DFT results

InGa2Al3N6 (Cm, monoclinic) was studied in HSE06@PBE, where its theoretical max. energy gap near E_F equals 3.139 eV and its theoretical E_LUMO − E_HOMO equals 3.139 eV.

Bi2O2Se (bismuth oxyselenide) (I4/mmm, tetragonal) was studied in PBE0, where its theoretical max. energy gap near E_F equals 1.661 eV and its theoretical E_LUMO − E_HOMO equals 1.661 eV.

Within r2SCAN+rVV10, Sn substituting for Si in Ge3Si (C2/m) (1 in 12) is found to have a theoretical max. energy gap near E_F of 0.519 eV and a theoretical E_LUMO − E_HOMO of 0.519 eV.

Neutral antisite Te on the Pb sublattice (TePb) in a sheet of PbSiCTe (36-atom supercell) was studied in GGA-PBE, where its theoretical max. energy gap near E_F equals 0.694 eV and its theoretical E_LUMO − E_HOMO equals 0.000 eV.